formula	space group	case	method	remark	result
Ag3 Al2 Au3 Ga1 Y3	Imm2, orthorhombic	-	r²SCAN+SOC	-	computed band gap E_g 0.00 eV
Ba2 Nb2 O7	C2/m, monoclinic	uniaxial strain ∥ [010]: +1.5%	evGW0@r²SCAN	-	computed band gap E_g 5.97 eV
CaMnF6	R-3	+1% biaxial strain in the (0001) plane	GGA-PBEsol	without LO-TO splitting	top zone-centre optical mode 628 cm-1
Cu1 Ge1 In1 O6 Si1	R3, rhombohedral	-	HSE	doubtful	computed band gap E_g 1.16 eV
Au2 Ba3 Pt1 Sb3	R32, rhombohedral	in the unit cell of Ba3PtAu2As3	GGA-PBEsol	-	mean density of states in a window of roughly ±0.2 eV centred on E_F 0.201 states/eV per atom
rhombohedral Bi2Se3	R-3m	-1.5% uniaxial strain along [0001]	GFN1-xTB (tight binding)	-	lowest ω_opt(Γ) (< 0 if imaginary) 46.60 cm-1
RbNaOsO4	I-4	-	MACE-MPA-0 (machine-learned potential)	without LO-TO splitting	top zone-centre optical mode 859 cm-1
BaRa3Pd2O6	C2	-	LDA	doubtful: it includes the strain energy of another functional's geometry	heat of formation -2.21 eV atom⁻¹
Pd3 Zn1	I4/mmm, tetragonal	-	WC	-	mean density of states in a window of roughly ±0.2 eV centred on E_F 0.879 states/eV per atom; average Fermi velocity 2.574 10⁵ m/s
Pb3 Se1 Sn2 Te4	I4mm, tetragonal	-	LDA	without LO-TO splitting	top zone-centre optical mode 127 cm-1
O8 Si3 Ti1	Pmmm, orthorhombic	-	rigid-ion Morse (force field)	-	volume per atom 8.9 Å3/atom
H1 K1 Rb2 Te1	P4/mmm, tetragonal	uniaxially strained by +3% along [100], zero transverse strain	SG4	-	lowest ω_opt(Γ) (< 0 if imaginary) 31.69 cm-1; relative permittivity ε_r (electronic contribution, averaged over directions) 4.024; zero-frequency electronic refractive index (directional average) 2.006
S3 Se3 V1 Zr2	P3m1, trigonal	-	GGA-PBEsol	doubtful: it includes the strain energy of another functional's geometry	heat of formation -1.24 eV atom⁻¹
C1 Si2 Sn1	Fmm2, orthorhombic	(001)-plane biaxial strain: +2.4%	GGA-PBEsol	-	elastic strain energy 12.28 meV/atom; direction-averaged in-plane stress σ_ip (positive for tension) 4.402 GPa
Ag1 F2 Rb1	R-3m, rhombohedral	-	SevenNet-l3i5 (machine-learned potential)	-	lowest ω_opt(Γ) (< 0 if imaginary) 69.41 cm-1
Sn3AsO4F3	R3	-	HSE	-	effective mass of electrons 1.00 m_e
C6 Ta4 Ti1 V1	P-3m1, trigonal	-	LDA	-	computed band gap E_g 0.00 eV
Na2Li2TiO4	C2/m	-	r²SCAN	doubtful	harmonic average of the effective mass of holes over crystal directions 1.327 m_e
MgZr2C	R-3m	-	PET-OMAD-S (machine-learned potential)	-	Hill shear modulus 47.88 GPa; E_VRH 119.1 GPa; elastic stiffness c11 192.1 GPa; elastic stiffness c12 43.48 GPa; elastic stiffness c13 31.74 GPa; elastic stiffness c33 119.2 GPa
S3 Sn2 Te3 Zr1	P3m1, trigonal	-	HSE12s	-	computed band gap E_g 0.00 eV
cobalt monoboride	Pnma, orthorhombic	-	BEEF-vdW	without LO-TO splitting	top zone-centre optical mode 722 cm-1
Ag1 Al1 Ge1 S2 Se2	C2, monoclinic	-	TM	-	volume per atom 22.9 Å3/atom
Be1 Mg1 Se2	P-4m2, tetragonal	-	GGA-PBEsol	-	volume per atom 21.2 Å3/atom
Br2 Ga1 I1	P-1, triclinic	-	rVV10	-	volume per atom 34.6 Å3/atom